DFT results

Q: What does HSE06-D3//r²SCAN+rVV10 give for BuOH adsorbed on hydroxylated monoclinic HfO2(-111), with 2.3 terminal OH and 2.3 bridging OH per nm² (molecular adsorption, coverage 0.76 nm⁻²) (remark: not checked against measurements)?
A: The adsorption energy E_ads (negative = exothermic) is -1.58 eV.

Q: What does rev-vdW-DF2//r²SCAN+rVV10 give for 3-hexyne adsorbed on α-cristobalite SiO2(101) with 2.4 OSiMe3 and 2.4 OH per nm² (molecular adsorption, coverage 0.61 nm⁻²) (remark: not checked against measurements; distant slab atoms move, so it may depend on the cell's size; one of several forms of this termination; at best metastable, as a reacted form is lower in r2SCAN+rVV10)?
A: The adsorption energy E_ads (negative = exothermic) is -0.66 eV.

Task: estimate the r²SCAN+rVV10//rev-vdW-DF2 result for MoO₂Cl₂ on the (110) surface of molybdenum precovered with 3.6 CH₃ species per nm² (in-plane cell area 1.12 nm²) (remark: the same calculation in rev-vdW-DF2 missed its lab check on clean surfaces).
Answer: E_ads (negative if bound) -4.99 eV

Q: What does vdW-DF2 give for HNEtMe adsorbed on Ru(0001), with a full layer of H in fcc hollows (molecular adsorption, coverage 0.99 nm⁻²) (remark: not checked against measurements)?
A: The adsorption energy E_ads (negative = exothermic) is -0.44 eV.

Task: estimate the rev-vdW-DF2 result for CF₂O(ads) on Ir(211) (remark: this method missed its lab check).
Answer: E_ads (negative if bound) -1.09 eV and formation energy relative to H₂O(g), CH₄(g), HF(g) and H₂(g) 1.68 eV

Q: What does RPBE//rev-vdW-DF2 give for NbBr4 adsorbed on Si-terminated NbSi2(10-12) (remark: the same calculation in rev-vdW-DF2 missed its lab check)?
A: The E_ads (negative if bound) is -1.64 eV and the formation energy with Nb(s), HBr(g) and H₂(g) as reference states is -4.36 eV.

Q: What does HSE06-D3//r²SCAN+rVV10 give for adsorbed SiH₃Cl on unpassivated Si(100) with a p(2×2) buckled-dimer reconstruction (molecular adsorption, coverage 0.85 nm⁻²) (remark: the same calculation in r2SCAN+rVV10 missed its lab check; at best metastable, as a reacted form is lower in r2SCAN+rVV10)?
A: The adsorption energy E_ads (negative = exothermic) is -0.62 eV.

Q: What does RPBE-D3//r²SCAN+rVV10 give for GaEt3 adsorbed on hydroxylated monoclinic ZrO2(-111), with 4.5 bridging OH per nm² (molecular adsorption, coverage 0.75 nm⁻²) (remark: not checked against measurements; a bond of the surface opens)?
A: The adsorption energy E_ads (negative = exothermic) is -1.31 eV.

Task: estimate the r²SCAN+rVV10//rev-vdW-DF2 result for ZnF₂(ads) on W(110) (remark: the same calculation in rev-vdW-DF2 missed its lab check; an adsorbate has partly split; some starts fell apart, so it may be short-lived).
Answer: E_ads (negative if bound) -2.94 eV and formation energy with Zn(s), HF(g) and H₂(g) as reference states -2.36 eV

Q: What does CCSD(T)-corrected RPA+rSE//r²SCAN+rVV10 give for HCl adsorbed on 4H-SiC(000-1) with monolayer H termination of the top C atoms (molecular adsorption, coverage 1.02 nm⁻²) (remark: not checked against measurements)?
A: The adsorption energy E_ads (negative = exothermic) is -0.15 eV.

Q: What does HSE06-D3//r²SCAN+rVV10 give for H2S adsorbed on fluorinated MgO(111), with 13.1 bridging F per nm² (molecular adsorption, coverage 1.09 nm⁻²) (remark: not checked against measurements)?
A: The adsorption energy E_ads (negative = exothermic) is -0.21 eV.

Task: estimate the rev-vdW-DF2 result for Al(N(CH₃)₂)2(acac)/RhAl(110) (Al/Rh-terminated) (acac: acetylacetonate) (remark: this method missed its lab check).
Answer: E_ads (negative if bound) -2.29 eV and formation energy referenced to solid Al and gas-phase CH₄, H₂O, NH₃ and H₂ 4.51 eV

Task: estimate the rev-vdW-DF2//r²SCAN+rVV10 result for 1,3-dimethylimidazol-2-ylidene adsorbed on hydroxylated α-Al2O3(0001), with 15.3 bridging OH per nm² (molecular adsorption, coverage 0.73 nm⁻²) (remark: not checked against measurements).
Answer: adsorption energy E_ads (negative = exothermic) -0.86 eV

Q: What does rev-vdW-DF2 give for tricarbonyl(2,3-dimethylbutadiene)ruthenium adsorbed on TiN(111), with a full layer of NH in the places of the next N (molecular adsorption, coverage 1.08 nm⁻²) (remark: not checked against measurements; an idealized termination)?
A: The adsorption energy E_ads (negative = exothermic) is -0.55 eV.

Q: What does r²SCAN+rVV10 give for AlMe3 adsorbed on bare CoSi2(111), ending in a Si-Co-Si trilayer (molecular adsorption, coverage 0.91 nm⁻²) (remark: not checked against measurements; counts from the monomer, though the vapour can be largely dimers; at best metastable, as a reacted form is lower in r2SCAN+rVV10)?
A: The adsorption energy E_ads (negative = exothermic) is -0.83 eV.

Q: What does rev-vdW-DF2 give for adsorbed SiBr₃N(CH₃)₂ on Si-terminated Mo₅Si₃(110) (remark: this method missed its lab check)?
A: The E_ads (negative if bound) is -0.67 eV and the formation energy relative to CH₄(g), NH₃(g), SiH₄(g), HBr(g) and H₂(g) is -1.62 eV.

Task: estimate the r²SCAN+rVV10//rev-vdW-DF2 result for N₂(ads) on (Co,Si)-terminated CoSi(100) with SiCl(ads) already present at 9.4 nm⁻² (in-plane cell area 1.17 nm²) (remark: the same calculation in rev-vdW-DF2 missed its lab check on clean surfaces; the slab's lower magnetic state isn't used).
Answer: E_ads (negative if bound) -0.10 eV

Task: estimate the rev-vdW-DF2//r²SCAN+rVV10 result for In(NMe2)3 adsorbed on bare bixbyite In2O3(111) (molecular adsorption, coverage 0.56 nm⁻²) (remark: not checked against measurements; counts from the monomer, though the vapour can be largely dimers).
Answer: adsorption energy E_ads (negative = exothermic) -3.27 eV

Task: estimate the rev-vdW-DF2 result for SiCl₂I₂ on the Si-terminated C49-TiSi₂(021) surface (a < c < b) (remark: this method missed its lab check).
Answer: E_ads (negative if bound) -0.62 eV and formation energy relative to HCl(g), SiH₄(g), HI(g) and H₂(g) -3.48 eV

Task: estimate the rev-vdW-DF2//r²SCAN+rVV10 result for SiH₄ on β-Si₃N₄(0001) (6.0 Si-H/nm², 6.0 NH/nm²) (molecular adsorption, coverage 0.67 nm⁻²) (remark: not checked against measurements).
Answer: adsorption energy E_ads (negative = exothermic) -0.21 eV

Q: What does rev-vdW-DF2//r²SCAN+rVV10 give for WF₆ on hydroxylated hexagonal La₂O₃(0001) at 10.0 OH nm⁻² (molecular adsorption, coverage 0.83 nm⁻²) (remark: not checked against measurements; partly dissociated, with a bond stretched by over 18%; one of several forms of this termination; the surface is metastable, as it has a lower form; a bond of the surface opens)?
A: The adsorption energy E_ads (negative = exothermic) is -3.17 eV.

Task: estimate the ωB97M-V//r²SCAN+rVV10 result for SiH3(NMe2) adsorbed on hydroxylated wurtzite ZnO(0001), with 5.6 bridging OH per nm² (molecular adsorption, coverage 0.92 nm⁻²) (remark: not checked against measurements; the slab has an unscreened polarization field; a bond of the surface opens).
Answer: adsorption energy E_ads (negative = exothermic) -1.69 eV

Q: What does RPA@PBEsol//r²SCAN+rVV10 give for SiMe3(OMe) adsorbed on a free monolayer of MoS2 (coverage 0.72 per nm², intact) (remark: not checked against measurements)?
A: The adsorption energy E_ads (negative = exothermic) is -0.34 eV.

Task: estimate the rev-vdW-DF2 result for GeH₄/Cu(111), clean surface (molecular adsorption, coverage 1.14 nm⁻²) (remark: the same calculation in r2SCAN+rVV10 missed its lab check; at best metastable, as a reacted form is lower in r2SCAN+rVV10).
Answer: adsorption energy E_ads (negative = exothermic) -0.26 eV

Task: estimate the r²SCAN+rVV10//rev-vdW-DF2 result for Al/Co-terminated CoAl(110) with adsorbed CH₂CCHCCH (remark: the same calculation in rev-vdW-DF2 missed its lab check; the slab's lower magnetic state isn't used).
Answer: E_ads (negative if bound) -5.05 eV and formation energy relative to CH₄(g) and H₂(g) 5.29 eV

Q: What does rev-vdW-DF2 give for HfCp2Cl2 adsorbed on bare θ-TaN(0001), ending in Ta (molecular adsorption, coverage 1.12 nm⁻²) (remark: the same calculation in r2SCAN+rVV10 missed its lab check; partly dissociated, with a bond stretched by over 18%; the surface is metastable, as it has a lower form; at best metastable, as a reacted form is lower in r2SCAN+rVV10)?
A: The adsorption energy E_ads (negative = exothermic) is -2.75 eV.

Task: estimate the optB88-vdW//rev-vdW-DF2 result for SiHCl3 adsorbed on Si-terminated PtSi(011) (axes b < a < c) (remark: the same calculation in rev-vdW-DF2 missed its lab check).
Answer: E_ads (negative if bound) -0.49 eV and E_f [HCl(g)/SiH₄(g)/H₂(g) reference] -2.99 eV

Task: estimate the HSE06-D3//r²SCAN+rVV10 result for HfCl₄/Cl/Si₀.₅Ge₀.₅(100)-(2×1) with 1 ML Cl, i.e. one Cl per surface dimer atom (molecular adsorption, coverage 0.82 nm⁻²) (remark: not checked against measurements; one random arrangement of the alloy).
Answer: adsorption energy E_ads (negative = exothermic) -0.46 eV

Q: What does RPBE-D3//r²SCAN+rVV10 give for HCl on GaN(0001) with 0.75 Cl per top Ga atom (molecular adsorption, coverage 0.95 nm⁻²) (remark: not checked against measurements; the slab has an unscreened polarization field)?
A: The adsorption energy E_ads (negative = exothermic) is -0.18 eV.

Q: What does RPBE give for MeNH2 adsorbed on bare Rh(111) (molecular adsorption, coverage 1.01 nm⁻²) (remark: the same calculation in r2SCAN+rVV10 missed its lab check)?
A: The adsorption energy E_ads (negative = exothermic) is -0.64 eV.

Task: estimate the r²SCAN+rVV10 result for ZnEt2 adsorbed on bare Ta(110) (coverage 0.81 per nm², intact) (remark: this method missed its lab check; at best metastable, as a reacted form is lower in r2SCAN+rVV10).
Answer: adsorption energy E_ads (negative = exothermic) -2.03 eV

Task: estimate the RPBE//rev-vdW-DF2 result for PF3 adsorbed on Si-terminated tetragonal MoSi2(112) precovered with 15.7 Si per nm² (1.65 nm² cell) (remark: the same calculation in rev-vdW-DF2 missed its lab check on clean surfaces; the search may have missed a lower arrangement of the layer; the layer is metastable).
Answer: E_ads (negative if bound) 0.23 eV